DFT results

MnFe2In in P4/mmm was studied in DFT-PBEsol, where its DOS within ~0.2 eV of EF equals 0.873 states/eV per atom, its mean Fermi velocity ⟨vF⟩ equals 2.403 10⁵ m/s, its spin polarization near the Fermi level equals -32.18 %, its shear modulus (VRH average) equals 52.59 GPa, its Young's modulus E in the Hill approximation equals 139.1 GPa and its elastic stiffness coefficient c11 equals 170.3 GPa.

Within r2SCAN+rVV10, CuAl2-type iron distannide is found to have a DOS within ~0.2 eV of EF of 0.436 states/eV per atom, a spin polarization near the Fermi level of 1.77 % and a maximum atom-resolved spin moment of 2.335 Bohr magnetons. Experiment gives it an ordered moment of 1.64 μB (C16 (CuAl2 type), for Fe, 5 K).

TiNb2TaC4 in P2/m (using the TiW2TaC4 cell parameters) was studied in BEEF-vdW, where its DOS within ~0.2 eV of EF equals 0.331 states/eV per atom.

hcp Mg in P63/mmc (+3% biaxial strain in the (0001) plane) was studied in DFT-r2SCAN, where its DOS within ~0.2 eV of EF equals 0.364 states/eV per atom and its mean Fermi velocity ⟨vF⟩ equals 10.22 10⁵ m/s.

beta-MoB in Cmcm (-1.6% uniaxial strain along [010]) was studied in DFT-r2SCAN (remark: doubtful: the k-mesh, or the interpolation on it, may be too coarse), where its DOS within ~0.2 eV of EF equals 0.414 states/eV per atom and its mean Fermi velocity ⟨vF⟩ equals 6.054 10⁵ m/s.

NdAlSi2 in P-3m1 was studied in HISS, where its DOS within ~0.2 eV of EF equals 0.253 states/eV per atom, its spin polarization near the Fermi level equals -0.47 % and its maximum atom-resolved spin moment equals 3.036 Bohr magnetons.

Mn3Al2Si in Cmmm was studied in r2SCAN+rVV10, where its DOS within ~0.2 eV of EF equals 0.416 states/eV per atom, its spin polarization near the Fermi level equals -33.54 % and its maximum atom-resolved spin moment equals 2.637 Bohr magnetons.

InGa2N2Sb in P3m1 (on the lattice of InAl2N2Sb) was studied in MS-B86bl, where its DOS within ~0.2 eV of EF equals 0.189 states/eV per atom.